DFT results

We ran HSE12s+SOC on a 2D form of Co1 I3 (#148) (1 layer thick) and found that its valence band maximum below the vacuum level is 5.69 eV.